Within PBE, anatase HfO2 in I41/amd (remark: doubtful) is found to have a relative energy (fluorite-type polymorph taken as zero) of -79.32 meV/atom.

Within PBEsol, ZrO2 in Pca21 is found to have a relative energy (fluorite-type polymorph taken as zero) of -30.32 meV/atom.